Calculated properties

[r²SCAN] alpha-quartz SiO2 (P3221), N_O–S_O, charge -1, atom: Si with 1 N at 1.61 Å, 2 O at 1.65 to 1.66 Å and 1 S at 2.14 Å, 1.6 Å from the defect: net Bader charge on Si in the ground state = 3.07 e, Si Bader charge variation ΔQ with respect to the perfect lattice = -0.16 e
[r2SCAN on r2SCAN+rVV10 geometries] bare Si(100) slab with p(2×2) dimer buckling, surface Si atom (bonded to 3 Si, and to Si of the adsorbate; 0.4 Å below the adsorbate-free surface's top heavy atom) beside intact adsorbed SiH2(NMe2)2, adsorbate coverage of 0.85 per nm² (remark: partly dissociated, with a bond stretched by over 18%): Si Bader charge (ground state) = -0.01 e, final-state partial charge on Si from Bader analysis, including the charge of the core hole = -1.45 e